## the gas-phase silylation InCp + SiH4 → In(SiH3) + CpH
transition-state theory with Eckart tunneling on PW6B95-D3(BJ)//ωB97X-D3(BJ) results
remark: not checked against measurements
log10 of the rate constant in cm³ molecule⁻¹ s⁻¹ (100 °C, high-pressure limit): -38.9
log10 of the rate constant in cm³ molecule⁻¹ s⁻¹ (200 °C, high-pressure limit): -33.2
log10 of the rate constant in cm³ molecule⁻¹ s⁻¹ (300 °C, high-pressure limit): -29.5
log10 of the rate constant in cm³ molecule⁻¹ s⁻¹ (400 °C, high-pressure limit): -26.8

## reaction Al(C2H5)* → Al* + C2H5* on Al-terminated γ-TiAl(110)
RPBE//rev-vdW-DF2 results
remark: this method puts whole depositions too far uphill
reaction energy (each species adsorbed separately): 1.11 eV

## reaction Rh(cod)(Cp)* → Rh(cyclo[CH2CH2CHCHCH2CHCHCH])(Cp)* + H* on Rh(111) precovered with 10.2 H per nm², 1.57 nm² cell, cod: 1,5-cyclooctadiene
r2SCAN+rVV10//rev-vdW-DF2 results
remark: the same calculation in rev-vdW-DF2 missed its lab check on clean surfaces' barriers; the slab's lower magnetic state isn't used
activation barrier from the adsorbed reactant: 0.88 eV
energy of the transition state less that on the clean surface, both relative to the gas: 0.15 eV

## TS for inward diffusion of B at Ta(110), θ_B = 1.6 atoms/nm², between the lowest surface minimum and the lowest subsurface minimum at depth ≤ 2.15 Å
rev-vdW-DF2 results
largest displacement of a host atom: 0.43 Å
strain energy of the host lattice: 1.20 eV